Computed values

According to WC, Mo3NbN4 in Pm-3m has a C11 of 641.3 GPa, a C12 of 202.3 GPa and a C44 of -4.00 GPa.

At the PBE+D3(BJ) level, Ag1 I4 Sb1 in P3m1, #156 shows a min. optical phonon freq. at Γ (imag. as negative) of 14.86 1/cm.

At the GGA-PBE level, Co3 Mo3 Nb2 in Amm2, #38 shows a cell parameter a of 4.386 Å, a cell length b of 5.205 Å, a c-axis lattice parameter of 10.16 Å, a mass per unit volume of 9.310 g cm⁻³ and an average nearest-neighbor distance ⟨dNN⟩ of 2.582 Å.

At the GGA-PBEsol level, Co1 Cr1 O4 Pt2 in C2/m, #12 (-1.5% biaxial strain in the (001) plane) shows an average of the two in-plane principal stresses (tension taken as positive) of -6.824 GPa.

According to MACE-MPA-0 (machine-learned potential), VNbO4 in Cmmm (+1% biaxial strain in the (001) plane) has a strain energy Es of 1.775 meV atom⁻¹ and an average of the two in-plane principal stresses (tension taken as positive) of 2.438 GPa.

According to GGA-PBEsol, Ba2 Ge4 Ni5 in C2/m, #12 (+0.8% biaxial strain in the (010) plane) has an atomic volume of 18.8 A^3/atom.

According to GGA-PBE, P2 Si1 Zn1 in P3m1, #156 has a density of states within about 0.2 eV of the Fermi energy of 0.212 states/eV per atom and an average electron speed at the Fermi level of 3.376 10⁵ m/s.

According to GGA-PBE, O6 Ru1 Sn1 Sr2 in C2/m, #12 (+2% biaxial strain in the (100) plane, other dimensions held) has a density of states within about 0.2 eV of the Fermi energy of 0.507 states/eV per atom, a spin polarization near EF of -99.81 %, a maximum site-projected spin moment of 1.408 μ_B and an average of the two in-plane principal stresses (tension taken as positive) of 6.310 GPa.